First-principles data

| Formula | Space group | System | Theory | Remark | Formation energy [eV] |
|---|---|---|---|---|---|
| PdAu₂Cu₄Sn₅ | #156 | neutral antisite tin on the copper sublattice (site 1 of 4), 36-atom cell, from the pure elements | HSE06 | doubtful: it includes the strain energy of another functional's geometry | 1.1 |
| Mg₄RhPd₂Ag | #166 | neutral antisite magnesium on the silver sublattice, 32-atom cell, from the pure elements | PBEsol | - | 0.5 |
| HgZnTe₂ | #21 | neutral native tellurium interstitial, 24-atom cell, from the pure elements | HSE06 | doubtful: it includes the strain energy of another functional's geometry | 2.4 |
| Mg₃Y₃PtCuZn | #143 | neutral antisite platinum on the magnesium sublattice, 27-atom cell, from the pure elements | r2SCAN | - | -1.4 |
| Rb₂Mn₃Se₄ | #72 | neutral manganese vacancy (site 1 of 2), 36-atom cell, from the pure elements | r2SCAN | not the ground state | 2.5 |
| Y₂CoNiB₂N₂ | #115 | neutral antisite boron on the nitrogen sublattice, 32-atom cell, from the pure elements | MACE-MPA-0 (machine-learned potential) | - | 3.3 |
| In₂Ga₃AlAs₆ | #25 | neutral antisite indium on the gallium sublattice (site 2 of 2), 48-atom cell, from the pure elements | PBEsol | - | 0.3 |
| MgPt6Bi | P4/mmm | neutral Bi vacancy, 32-atom cell, from the pure elements | r2SCAN+SOC | doubtful: it includes the strain energy of another functional's geometry | 1.1 |
| Sn₅S₆Se₄ | #156 | neutral tin vacancy (site 1 of 5), 45-atom cell, from the pure elements | r2SCAN | doubtful: it includes the strain energy of another functional's geometry | 5.5 |
| Cs4CaF5 | I4/m | neutral Cs vacancy, 30-atom cell, from the pure elements | PET-MAD-S 1.6 (machine-learned potential) | - | 0.2 |
| ScZr3Rh12 | P4/mmm | neutral Zr-on-Rh antisite (site 4 of 5), 32-atom cell, from the pure elements | r2SCAN+D3(BJ) | - | -0.3 |
| RbAgBr3 | I4/m | neutral Br vacancy (4-fold site), 30-atom cell, from the pure elements | r2SCAN | - | 0.9 |
| Ag2In2GeSe6 | Cc | neutral Ag vacancy (site 1 of 2), 44-atom cell, from the pure elements | SCAN+rVV10 | doubtful: it includes the strain energy of another functional's geometry | 1.0 |
| Mg₅In₂Ga | #12 | neutral gallium vacancy, 32-atom cell, from the pure elements | r2SCAN | doubtful | 1.5 |
| La₄NiGa₃ | #25 | neutral lanthanum vacancy (17-fold site), 32-atom cell, from the pure elements | r2SCAN+rVV10 | doubtful: it includes the strain energy of another functional's geometry | 2.8 |
| Ti₂Rh₉Cu | #123 | neutral rhodium vacancy (site 4 of 4), 48-atom cell, from the pure elements | SG4 | doubtful: it includes the strain energy of another functional's geometry | 2.3 |